[DFT-PBEsol] tetragonal CsRbHfBr₆ (I4̄, tetragonal) (remark: doubtful): hole effective mass (harmonic mean over directions) = 1.183 mₑ
[DFT-r2SCAN] NaAlSnTe2Se2 (C2) (remark: doubtful): hole effective mass (harmonic mean over directions) = 1.381 mₑ
[DFT-r2SCAN] triclinic GaPSSe₃ (P1, triclinic): hole effective mass (harmonic mean over directions) = 0.725 mₑ, Hill shear modulus = 16.22 GPa, Hill-averaged Young's modulus = 39.36 GPa, Poisson's ratio (Voigt–Reuss–Hill average) = 0.213, polycrystalline longitudinal sound velocity = 3.347 km s⁻¹
[rMGGAC] Rb2AcYTe4 (P2/m): hole effective mass (harmonic mean over directions) = 0.512 mₑ
[r2SCAN+SOC] In4P3As (P3m1): hole effective mass (harmonic mean over directions) = 0.153 mₑ
[DFT-PBEsol] tetragonal K₂SeI₄ (I4/mmm, tetragonal): hole effective mass (harmonic mean over directions) = 2.651 mₑ, Hill shear modulus = 5.26 GPa, Hill-averaged Young's modulus = 13.38 GPa, elastic modulus C11 = 24.65 GPa, elastic modulus C12 = 4.88 GPa
[vdW-DF-C09] Ba3Ti2O7 (I4/mmm) (remark: doubtful): hole effective mass (harmonic mean over directions) = 1.341 mₑ
[r2SCAN+D3(BJ)] tetragonal KGaSiS₄ (I4̄, tetragonal): hole effective mass (harmonic mean over directions) = 1.715 mₑ
[DFT-r2SCAN] tetragonal MgY₂SnN₄ (I4̄2m, tetragonal): hole effective mass (harmonic mean over directions) = 1.783 mₑ
[DFT-PBEsol] rhombohedral Rb₃ScCl₆ (R3̄, rhombohedral): hole effective mass (harmonic mean over directions) = 4.025 mₑ, Hill shear modulus = 4.77 GPa, Hill-averaged Young's modulus = 12.98 GPa, elastic modulus C11 = 28.50 GPa, elastic modulus C12 = 15.21 GPa, elastic modulus C13 = 9.50 GPa
[DFT-r2SCAN] triclinic AgAlSiTeSe₃ (P1, triclinic) (remark: doubtful): hole effective mass (harmonic mean over directions) = 1.131 mₑ
[DFT-PBEsol] Ba2TiPbO6 (Amm2) (remark: doubtful): hole effective mass (harmonic mean over directions) = 0.904 mₑ
[DFT-r2SCAN] AgGaSO5 (C2/c): hole effective mass (harmonic mean over directions) = 3.534 mₑ
[DFT-r2SCAN] monoclinic Ba₄Y₃LuO₁₀ (Cm, monoclinic) (remark: doubtful): hole effective mass (harmonic mean over directions) = 0.921 mₑ
[r2SCAN+rVV10] monoclinic W₃Te₅Se (Cm, monoclinic): hole effective mass (harmonic mean over directions) = 1.217 mₑ
[rVV10] SnTi2S6 (C2/m) (remark: doubtful): hole effective mass (harmonic mean over directions) = 0.759 mₑ
[AK13] monoclinic Cu₂SbPS₈ (C2, monoclinic): hole effective mass (harmonic mean over directions) = 2.597 mₑ
[DFT-PBEsol] BaAg2SiSeS3 (Cm): hole effective mass (harmonic mean over directions) = 0.455 mₑ, maximum zone-centre vibrational frequency of the computational cell = 507.7 1/cm, energy of mixing ΔE_mix (reference states: BaAg₂SiSe₄ and BaAg₂SiS₄, both in space group I4̄2m) = 4.042 meV/atom
[r2SCAN+rVV10] trigonal LaAlCN₂O₂ (P3m1, trigonal): hole effective mass (harmonic mean over directions) = 1.607 mₑ
[DFT-r2SCAN] Ba2ZnAsP (Ima2): hole effective mass (harmonic mean over directions) = 0.493 mₑ, maximum zone-centre vibrational frequency of the computational cell = 242.8 1/cm, energy of mixing ΔE_mix (reference states: Ba₂ZnAs₂ and Ba₂ZnP₂, both in space group Ibam) = 2.883 meV/atom
[DFT-PBEsol] tetragonal Li₂Be₂PSb (P4mm, tetragonal): hole effective mass (harmonic mean over directions) = 0.271 mₑ, Hill shear modulus = 26.64 GPa, Hill-averaged Young's modulus = 68.48 GPa, elastic modulus C11 = 145.7 GPa, elastic modulus C12 = 5.81 GPa
[r2SCAN+D3(BJ)] tetragonal Ga₂SiSe (I4̄2d, tetragonal): hole effective mass (harmonic mean over directions) = 0.206 mₑ
[DFT-PBEsol] tetragonal BeMgSi₂P₄ (I4̄, tetragonal): hole effective mass (harmonic mean over directions) = 0.369 mₑ, Hill shear modulus = 45.98 GPa, Hill-averaged Young's modulus = 117.1 GPa, elastic modulus C11 = 129.0 GPa, elastic modulus C12 = 60.92 GPa
[DFT-r2SCAN] Sc2InBN4 (Pm): hole effective mass (harmonic mean over directions) = 0.726 mₑ